Calculated properties

r²SCAN run on Bi₂Ca₂O₅ in P2₁/c finished: energy above hull = 51 meV/atom, cohesive energy = 4.67 eV/atom, density = 6.77 g/cm³, formation energy with spin-orbit coupling = -2.038 eV/atom [measured: Bi2Ca2O5 (P-1): density = 6.468 g/cm³ (from XRD lattice parameters)]
r²SCAN run on O₂₄P₆Sn₄Sr in R3̄ finished: rms displacement along one axis at 0 K (Sr) = 0.054 Å, rms displacement along one axis at 0 K (Sn) = 0.031 Å, rms displacement along one axis at 0 K (P) = 0.039 Å, rms displacement along one axis at 0 K (O) = 0.060 Å
r2SCAN with spin–orbit coupling run on Ge₄STe₃ in P2/c (remark: The undoped crystal's own electrons and holes change the coefficient by 10 μV/K or more up to 10¹⁸ per cm³ at 600 K and up to 10¹⁹ at 900 K, and the second set's often at heavier doping and lower temperature too. Those values hang on the gap, and on giving electrons and holes the same relaxation time. r2SCAN usually makes a gap too narrow. HSE06 gives these bands a gap of 0.65 eV) finished: undoped conductivity over relaxation time (third, 300 K) = 0.00031 ×10¹⁸ per Ω m s, undoped conductivity over relaxation time (third, 600 K) = 0.072 ×10¹⁸ per Ω m s, undoped conductivity over relaxation time (third, 900 K) = 0.72 ×10¹⁸ per Ω m s
r2SCAN and r2SCAN+rVV10 run on ZnInAlSe4 in I-4 (remark: signs depend on the cell's orientation) finished: ions' part of the Pockels coefficient (r41) = 0.87 pm/V, ions' part of the Pockels coefficient (r63) = 0.30 pm/V, ions' part of the Pockels coefficient (r13) = 0.15 pm/V, ions' part of the Pockels coefficient (r51) = 0.16 pm/V
r2SCAN+U and HSE06 run on SrCa2CoF8 in P2/m finished: highest polar longitudinal frequency = 464 cm-1
r2SCAN+U run on Cr₂O₁₃P₄ in P2₁/c, at a temperature of 600 K finished: lattice thermal conductivity within one 100 nm grain (a) = 1.6 W/(m K), lattice thermal conductivity within one 100 nm grain (b) = 1.8 W/(m K), lattice thermal conductivity within one 100 nm grain (c) = 1.7 W/(m K)
HSE06 with spin–orbit coupling run on ZnMoN2 in P63/mmc finished: undoped conductivity over relaxation time (600 K) = 0.00062 ×10¹⁸ per Ω m s, undoped conductivity over relaxation time (900 K) = 0.026 ×10¹⁸ per Ω m s
r2SCAN+U run on La3Co2ScO9 in P-3m1 (remark: has imaginary modes) finished: most imaginary phonon frequency = -185 cm-1, highest phonon frequency = 824 cm-1
HSE06 with spin–orbit coupling run on Au₂BaGeS₂Se₂ in C2 finished: undoped conductivity over relaxation time (best conducting, 900 K) = 0.0012 ×10¹⁸ per Ω m s, undoped conductivity over relaxation time (second, 900 K) = 0.0010 ×10¹⁸ per Ω m s, undoped conductivity over relaxation time (third, 900 K) = 0.00080 ×10¹⁸ per Ω m s
r2SCAN+rVV10 run on InRb₃S₃ in C2/m, at a temperature of 300 K finished: lattice thermal conductivity (a) = 0.81 W/(m K), lattice thermal conductivity (b) = 0.56 W/(m K), lattice thermal conductivity (c) = 0.71 W/(m K)
HSE06 with spin–orbit coupling run on H₅K₃Pd in P4/mbm, electrons as charge carriers finished: Seebeck coefficient at 300 K (doping 1e+18 per cm³) = -541 μV/K, Seebeck coefficient at 300 K (doping 1e+19 per cm³) = -347 μV/K, Seebeck coefficient at 300 K (doping 1e+20 per cm³) = -177 μV/K, Seebeck coefficient at 300 K (doping 1e+21 per cm³) = -81 μV/K
r²SCAN run on Li2CdSiS4 in Pmn21 finished: isochoric specific heat at 298 K = 0.599 J/(g K)